Simulation summary

Calculations on GaMnGe (P4/nmm) (+1.2% biaxial strain parallel to (001)) with LDA+SOC yield a magnetic moment per atom of 0.5 μB per atom. Measurements on unstrained GaMnGe (Cu2Sb type, P4/nmm) find a saturation moment per atom of 0.553 μB.